Simulation summary

a (110)-oriented Ni5Ti3 surface (P4/mmm) (8.7 Å thin film) was studied in r2SCAN, where its surface energy equals 1.99 J/m^2.
Within PBEsol+D3, the (010) surface of CuGa2AsSe2 (Cmc21) (10.3 Å film) (remark: doubtful: it includes the strain energy of another functional's geometry) is found to have a surface energy of 0.56 J/m^2.